Computed values

compound, case, method, remark, result
Ru(0001) (clean surface), "reaction aniline → C6H6N* + H* (by C-H scission), 1.01 nm² cell", rev-vdW-DF2//r2SCAN+rVV10, not checked against measurements, adsorbed-product state energy with respect to the isolated reactants -2.67 eV
reaction Mo((CH3)3CN)2(N(CH3)2)2* → Mo(CH3C(CH2)(CH3)N)((CH3)3CN)(N(CH3)2)2* + H* on Mo(321), -, RPBE//rev-vdW-DF2, this method puts whole depositions too far uphill, ΔE_r (each adsorbed species calculated separately) -0.71 eV